Calculated properties

Compound & Case & Functional & Remark & Result \\
\hline
amorphous Al$_{2}$O$_{3}$ surface with an OH density of 7.2 nm⁻² & reaction O-H* + SiMe2(NMe2)2 → O-SiMe2(NMe2)* + HNMe2 (SiMe2(NMe2)2 = bis(dimethylamino)dimethylsilane), surface cell area 1.11 nm², p = 10 Pa & transition-state theory on HSE06-D3(BJ)//r2SCAN+rVV10 & r2SCAN+rVV10 missed its lab check on sticking probabilities; one patch of a glass that a learned potential made; the slab has a lower form & log10 of the reverse rate constant in s⁻¹ (250 °C) 0.6 \\
bare W(110) & reaction Mo(C6H6)2 → C12H11Mo* + H* (by C-H scission) at a full inhibitor layer of aniline (bound by aniline → C6H6N* + ½ H2; 2.7 per nm²), less one molecule per cell,, 1.48 nm² cell & r2SCAN+rVV10 & not checked against measurements; a spectator ligand has slipped on or left its metal; a structure isn't fully relaxed; other bonds change too & reaction energy (from the separated reactants to the adsorbed products) -2.68 eV \\
Si(110), with one H on each top Si atom & reaction Si-H* + MoOCl4 → Si-Cl* + MoHOCl3, 1.25 nm² cell & HSE06-D3(BJ)//r2SCAN+rVV10 & r2SCAN+rVV10 missed its lab check on barriers; the path was followed in a higher electronic state & transition-state energy (relative to the separated reactants) 0.55 eV \\
m-HfO$_{2}$($\bar{1}$11) with surface hydroxyls present as bridging OH (2.3 nm⁻²) and terminal OH (2.3 nm⁻²) & reaction O-H* + Ru(EtCp)2 → O-Ru(EtCp)* + EtCpH (Ru(EtCp)2 = bis(ethylcyclopentadienyl)ruthenium) at a full inhibitor layer of aniline (bound by aniline + OH* → C6H6N* + H2O; 4.6 per nm²), less one molecule per cell,, surface cell area 1.31 nm², p = 10 Pa & transition-state theory on rev-vdW-DF2//r2SCAN+rVV10 & not checked against measurements; from a constrained structure, not a true saddle; with estimated vibrations & Arrhenius activation energy of the reaction from the adsorbed state (250 °C) 6.37 eV; log10 of the rate constant of the reaction from the adsorbed state in s⁻¹ (250 °C) -48.2; log10 of the reaction probability per collision (250 °C) -60.7 \\
bare Cu(111) surface & bis(ethylbenzene)molybdenum adsorbed, in-plane cell area 1.48 nm² & transition-state theory on rev-vdW-DF2//r2SCAN+rVV10 & this method missed its lab check on desorption; a structure isn't fully relaxed; crowded by its periodic images; the adsorbed molecule is an ion & Arrhenius activation energy of molecular desorption (250 °C) 1.25 eV; log10 of the rate constant of molecular desorption in s⁻¹ (150 °C) 2.7; log10 of the rate constant of molecular desorption in s⁻¹ (250 °C) 5.6; log10 of the rate constant of molecular desorption in s⁻¹ (350 °C) 7.5; log10 of the rate constant of molecular desorption in s⁻¹ (450 °C) 8.8 \\
NH$_{2}$-covered SiO$_{2}$(101) in the α-cristobalite phase with an areal density of 4.9 NH$_{2}$/nm² & reaction N-H* + Hf(MeCp)2Me(OMe) → N-Hf(MeCp)2(OMe)* + CH4 (Hf(MeCp)2Me(OMe) = methoxo(methyl)bis(methylcyclopentadienyl)hafnium), in-plane cell area 1.63 nm² & r2SCAN+rVV10 & not checked against measurements; the slab has a lower form; the surface is metastable, as it has a lower form & reaction energy (from the separated reactants to the adsorbed products) -1.83 eV; reaction energy (from the separated reactants to the separated products) -1.59 eV; desorption energy of the gaseous product 0.24 eV \\
TiN(111), with a full layer of O in the places of the next N, and H on one O in three, carrying the product of O-H* + Ru(acac)2(CO)2 → O-Ru(acac)(CO)2* + Hacac & reaction Ru(acac)(CO)2* + H2 → RuH(CO)2* + Hacac, in-plane cell area 1.62 nm² & r2SCAN+rVV10 & the precursor's own reaction is doubtful & length of the new Ru-H bond in the product 1.57 Å \\
bare Ru(0001) surface & reaction [C8H18O3P]* + HfCl4 → Cl* + [C8H18O3P]HfCl3* at a full inhibitor layer of octylphosphonic acid (bound by OctPO3H2 → PC8H18O3* + ½ H2; 5.7 per nm²), surface cell area 1.57 nm², p = 10 Pa & transition-state theory on rev-vdW-DF2//r2SCAN+rVV10 & not checked against measurements; a lower path may exist; from a constrained structure, not a true saddle; the top may be a constrained point on the way into the layer; with estimated vibrations & log10 of the rate constant of the reaction from the adsorbed state in s⁻¹ (250 °C) -25.3 \\
Co native oxide surface model: wurtzite CoO(0001), 5.7 OH/nm², all bridging & reaction MoO2Cl2 → MoO2Cl* + Cl* at a full inhibitor layer of butylphosphonic acid (bound by BuPO3H2 → PC4H10O3* + H*; 2.8 per nm²), surface cell area 1.40 nm², p = 10 Pa & transition-state theory on rev-vdW-DF2//r2SCAN+rVV10 & not checked against measurements; this method nearly closes the oxide's gap; with estimated vibrations & log10 of the rate constant of the reaction from the adsorbed state in s⁻¹ (400 °C) 5.2 \\
model ruthenium native oxide, disordered RuO$_{2}$ on Ru(0001), OH density 3.8 per nm² & reaction O-[C4H12NSi]* + Hf(NMe2)4 → O-Hf(NMe2)3* + [C4H12NSi]NMe2 (Hf(NMe2)4 = tetrakis(dimethylamido)hafnium) at a full inhibitor layer of bis(dimethylamino)dimethylsilane (bound by SiMe2(NMe2)2 + H* → SiC4H12N* + C2H7N; 1.9 per nm²), surface cell area 1.57 nm², p = 10 Pa & transition-state theory on optB88-vdW//r2SCAN+rVV10 & not checked against measurements; from a constrained structure, not a true saddle; its electronic state is in doubt; one patch of a glass that a learned potential made; with estimated vibrations & log10 of the net rate per site in s⁻¹, ignoring competing reactions (150 °C) -8.8; log10 of the net rate per site in s⁻¹, ignoring competing reactions (250 °C) -8.1; log10 of the net rate per site in s⁻¹, ignoring competing reactions (350 °C) -7.6 \\
bare Cu(111) versus 4H-SiC(0001), with one H on each top Si atom & initial uptake of tetrakis(ethylmethylamido)hafnium with no inhibitor, precursor supplied at 10 Pa & transition-state theory on rev-vdW-DF2//r2SCAN+rVV10 (no better than guessing on published processes) & this method missed its lab check on sticking probabilities; first steps on ideal surfaces, not a film's selectivity; this approach missed its lab check on selectivity; uptake on Cu(111) may be too high; uptake on H-terminated SiC may be too low & log10 of the uptake rate on Cu(111) over that on H-terminated SiC (150 °C) 24.2; log10 of the uptake rate on Cu(111) over that on H-terminated SiC (250 °C) 20.9; log10 of the uptake rate on Cu(111) over that on H-terminated SiC (350 °C) 17.8 \\
H-terminated Si$_{0.5}$Ge$_{0.5}$(100)-(2×1) (one H per dimer atom) & MoO2Cl2 adsorbed, in-plane cell area 1.22 nm² & transition-state theory on optB88-vdW//r2SCAN+rVV10 & not checked against measurements; one random arrangement of the alloy & log10 of the rate constant of molecular desorption in s⁻¹ (150 °C) 11.5; log10 of the rate constant of molecular desorption in s⁻¹ (250 °C) 12.5 \\